Formula & Symmetry & System & Method & Mean distance to the nearest neighbour [Å] & Distance between the film's outermost nuclei [Å] & Shortest distance between two atoms [Å] \\
\hline
Ba$_2$TiSe$_4$ & I4/mmm & (100) slab, 4.9 Å slab & r²SCAN & 2.699 & 3.693 & 2.409 \\
BaAu$_3$Bi$_3$ & P6$_3$/m & (0001) slab, 12.0 Å slab & PBEsol & 2.871 & 9.902 & 2.732 \\